DFT results

an O vacancy with 2 N in place of 2 O beside it near the interface of monoclinic HfO2(001) on amorphous SiO2 (0.7 Å from interface 1, on the monoclinic HfO2 side) was studied in DFT (r2SCAN) (remark: one site in one model; shallow levels aren't counted; involves a charge at which two N have bonded as N2 or its anion; the defect moves or rebonds away from this site; a nearby site is lower; a lower state of another sort isn't counted; includes a wider rearrangement of the stack), where its stable charge with the Fermi level at the VBM of monoclinic HfO2 equals 5 e and its stable charge with the Fermi level at the CBM of monoclinic HfO2 equals -2 e.